{"formula": "FeB4O7", "sg": "Fdd2", "case": "interstitial H", "xc": "r²SCAN+U", "E_b of one added H atom [eV]": -2.44, "V(host + one H atom) − V(host) [Å³]": 6.2, "ΔM_tot of the cell on adding one H atom [Bohr magnetons]": -1}
{"formula": "(101)-oriented InGaI3 surface", "sg": "P2_1/c", "xc": "r²SCAN+rVV10", "γ_surf [J/m²]": 0.14}
{"formula": "ordered Mg0.9375Zn0.0625S", "sg": "P-42m", "xc": "r²SCAN", "vertical energy gap from the conduction band edge to the next band up [eV]": 0.25, "minimum splitting between the top two valence bands near the VBM [eV]": 0.00, "lowest hole effective mass in any crystal direction [mₑ]": 1.75, "effective hole mass m_h* along the direction of largest mass [mₑ]": 1.92, "absolute VBM offset between spin channels [eV]": 0.00, "vertical energy spacing from the valence band edge to the next band below [eV]": 0.00}
{"formula": "Sc2Te3", "sg": "C2/m", "experiment": "Sc2Te3 (hexagonal): density 5.29 g/cm³ (298 K); Sc2Te3 (phase not stated): cohesive energy 4.38 eV per atom (heats of formation)", "xc": "r²SCAN", "mass density [g/cm3]": 5.18, "E_compound − E_competing phases [meV per atom]": -50, "cohesive energy [eV atom⁻¹]": 4.41}
{"formula": "ScMnCo2", "sg": "Fm-3m", "xc": "r²SCAN", "formation energy per atom [eV atom⁻¹]": -0.19}
{"formula": "Sr3Al(BO3)3", "sg": "R-3", "xc": "DD-r²SCANH with spin-orbit coupling", "theoretical band gap [eV]": 8.80}
{"formula": "(211)-oriented LaPd6ThS8 surface", "sg": "Pm-3", "xc": "RPBE", "*OH adsorption energy ΔE from RPBE [eV]": -0.91, "*H2O adsorption energy ΔE from RPBE [eV]": -0.68, "difference in adsorption energies ΔΔE_ads(OH − H2O) at the RPBE level [eV]": -0.23}
{"formula": "Ca18Mg5PtO24", "sg": "P-1", "xc": "PBE0", "remark": "with spin-orbit coupling", "E_compound − E_competing phases [meV per atom]": 106}
{"formula": "ZrRuTe", "sg": "F-43m", "xc": "r²SCAN", "optical dielectric constant": 15.70, "min. optical phonon freq. (Γ point) [1/cm]": 181, "top of the phonon spectrum at Γ with the LO–TO correction applied [1/cm]": 267}
{"formula": "SrAg4Sb2", "sg": "R-3m", "xc": "GGA-PBEsol", "shear elastic modulus [GPa]": 14, "elastic modulus (E) [GPa]": 38}
{"formula": "TaS2Cl2", "sg": "P-1", "xc": "G0W0@r²SCAN (with r²SCAN's spin-orbit coupling added)", "theoretical direct bandgap E_g,dir (G0W0 with SOC) [eV]": 3.18, "smallest vertical gap minus band gap by single-shot GW including spin-orbit effects [eV]": 0.05}
{"formula": "Ba2HfS5", "sg": "P-1", "xc": "r²SCAN", "mass density [g/cm3]": 4.73, "E_compound − E_competing phases [meV per atom]": 46, "cohesive energy [eV atom⁻¹]": 5.07, "electronic DOS g(E_F) [per eV per atom]": 0.05}